Crystal; Case; Functional; ⟨r(Sr–O_carboxyl)⟩ [angstrom]; Average Sr–O distance to the coordinated water molecules [angstrom]; no. of H-bonds donated to outer H₂O; Hydrogen-bond number NHB (donor: outer waters, acceptor: solute)
[Sr(C3H2O4)(H2O)7] in water; "square antiprismatic, singlet, ligand bound by 1 carboxyl O; ligand, in any protonation state: malonate"; B3LYP-D4/C-PCM with 12 explicit outer waters; 2.541; 2.669; 10; 8